DFT results

| Formula | Symmetry | Functional | ρ [g/cm³] | Energy relative to the most stable decomposition products [meV atom⁻¹] |
|---|---|---|---|---|
| V7Gd8O24 | P-1 | r2SCAN meta-GGA | 7.32 | 27 |